Calculated properties

monoclinic HfO2 in P21/c, Ti on Hf's site next to a vacancy of Hf by HSE06 (remark: the host may rearrange around Ti_Hf–v_Hf(0); Ti_Hf–v_Hf can rearrange into a lower defect; shallow levels aren't counted) => maximum stable defect charge q 0 e